compound	symmetry	case	theory	remark	result
amorphous InGaZnO4	-	O atom (bonded to 1 In and 2 Ga; 3.29 Å from the defect) at interstitial H (charge +1; as a hydroxyl; nearest metals Zn at 2.2 Å, Ga at 2.4 Å, In at 2.7 Å, Ga at 2.8 Å and In at 2.9 Å)	HSE06 on r2SCAN geometries	such values missed their lab check; a learned potential made the glass	¹⁷O quadrupole coupling constant (C_Q) 5.67 MHz
gas-phase reaction Zr(NH2)(NMe2)3 → Zr(NMe2)3 + NH2	-	-	a collision-limit estimate on PBE0-D3(BJ)	not checked against measurements	log10 of the upper limit to the high-pressure-limit rate constant (s⁻¹) at 200 °C -27.2; log10 of the upper limit to the high-pressure-limit rate constant (s⁻¹) at 300 °C -19.4; log10 of the upper limit to the high-pressure-limit rate constant (s⁻¹) at 400 °C -14.0
clean Si(100)-p(2×2) with buckled dimers	-	surface Si atom (bonded to 3 Si, and to Si of the adsorbate; 0.3 Å below the adsorbate-free surface's top heavy atom) beside reacted SiHCl3 (split into Cl2HSi (on Si) and Cl (on Si)), 0.85 nm⁻² coverage	r2SCAN on r2SCAN+rVV10 geometries	other products may be lower	ground-state QTAIM charge of Si 0.28 e; Bader charge of Si with the core hole (hole charge included) -1.47 e
amorphous oxide with a metal composition of In:Ga:Zn = 3:2:1	-	In atom (bonded to 5 O; 2.49 Å from the defect) at interstitial H (charge -1; as H on metal; nearest metals Ga at 1.8 Å, In at 2.0 Å, Zn at 2.4 Å, In at 2.5 Å and Ga at 2.8 Å)	DFT (r2SCAN)	such values missed their lab check, which had only other elements; a learned potential made the glass; usually not the lowest form at this charge; includes a lasting rearrangement of the glass	¹¹⁵In C_Q 144 MHz; electric field gradient asymmetry parameter 0.57
nitrogen vacancy (V_N) in the vicinity of the Al$_{2}$O$_{3}$/GaN(0001) interface	-	4.1 Å into the GaN from interface 1 (Ga-face (0001) GaN against Al$_{2}$O$_{3}$), site bonded to 4 Ga	DFT (r2SCAN)	one site in one model; one charge is only metastable; the same calculation in HSE06 missed its lab check	trap energy E$_{T}$ − E$_{V}$ for the +3/+2 transition, with respect to the GaN valence band -0.06 eV; trap energy E$_{T}$ − E$_{V}$ for the +3/+1 transition, with respect to the GaN valence band -0.07 eV; trap energy E$_{T}$ − E$_{V}$ for the +2/+1 transition, with respect to the GaN valence band -0.08 eV; trap energy E$_{T}$ − E$_{V}$ for the 0/-1 transition, with respect to the GaN valence band 2.44 eV
trigonal Pt$_{2}$Al$_{3}$	P$\bar{3}$m1	Al vacancy defect	DFT (r2SCAN)	not checked against measurements	saddle-point volume minus initial-state volume for a jump along c 2.5 Å^3; effective attempt frequency from the Vineyard formula, c direction 9.8 THz; absolute value of the imaginary vibrational frequency at the transition state for the jump along the c axis 4.4 THz
bare, unpassivated (10$\bar{1}$0) GaN	-	surface Ga atom (bonded to 3 N, and to F of the adsorbate; level with the adsorbate-free surface's top heavy atom) beside reacted HF (split into F (on Ga) and H (on N)), 1.01 nm⁻² coverage	r2SCAN ΔSCF on r2SCAN+rVV10 geometries	its lab check passed, but had no case like this; its calibration, in a metal, may not carry over; other products may be lower	Ga 2p3/2 core-electron binding energy (CEBE) from the adsorbate-free substrate's vacuum level on a scale anchored to one measured line 1121.96 eV
reaction MoH2Cp2* + H* → MoH2(Cp)* + CpH* on Mo(321)	-	-	r2SCAN+rVV10//rev-vdW-DF2	the same calculation in rev-vdW-DF2 missed its lab check; only an estimate, as no saddle converged	E$_{TS}$ − E$_{IS}$, with the reactants adsorbed separately as the initial state 1.79 eV
amorphous oxide with a metal composition of In:Ga:Zn = 1:3:2	-	O atom (bonded to 2 In and 1 Ga; 3.69 Å from the defect) at interstitial H (charge +1; as a hydroxyl; nearest metals Ga at 2.5 Å, In at 2.6 Å, Zn at 2.7 Å, Ga at 2.9 Å and Ga at 3.3 Å)	HSE06 on r2SCAN geometries	such values missed their lab check; a learned potential made the glass	¹⁷O quadrupole coupling constant (C_Q) 4.87 MHz
gas-phase dissociation HfCl4(py)⁺ → HfCl4 + pyridine⁺	-	py: pyridine	ωB97M-V//ωB97X-D3(BJ)	not checked against measurements	dissociation energy D_0 0.61 eV
short-circuited RhAl/PbTiO$_{3}$/RhAl (001) heterostructure with Rh-terminated RhAl and with PbTiO$_{3}$ in the tetragonal P4mm phase	-	16 cation planes thick, ending in TiO2 below and PbO above, CsCl-type RhAl strained to fit the film, abrupt single-domain model	PBEsol with a finer k-mesh on r2SCAN+rVV10 geometries	not checked against measurements; the electrode is strained by up to 7.8%	net energy change on reversing the polarization from down to up -0.51 J/m^2
bilayer van der Waals heterostructure of CdBr$_{2}$ on InSe in the antiparallel AbbA BaC configuration	-	stacking sequence read from the bottom up, capital letters denote anions, lattice-matched by strain	rev-vdW-DF2 with spin-orbit coupling	not checked against measurements	valence band edge vs. the vacuum level above the top surface (at 0.26 of the way along Γ→K) -6.067 eV; wavefunction weight on layer 1 from the bottom at the valence band edge E$_{v}$ 94 %; wavefunction weight on layer 2 from the bottom at the valence band edge E$_{v}$ 6 %; CBM at Γ vs. vacuum (top surface) -4.662 eV; fraction of the CBM probability density in layer 1 from the bottom 74 %; fraction of the CBM probability density in layer 2 from the bottom 26 %